Calculated properties

When substitutional Ga on the Cd site (Ga(Cd)) in ordered Mg₀.₂₅Cd₀.₅Hg₀.₂₅Te (space group Amm2) (sublattice concentration 1/8) is calculated with DFT (PBEsol), the substitutional energy is 0.85 eV.